Simulation summary

β-Si3N4 (P63/m) (started as P63) was studied in PBE0 (remark: doubtful: it includes the strain energy of another functional's geometry), where its energy relative to the P63/m structure equals -0.09 meV/atom.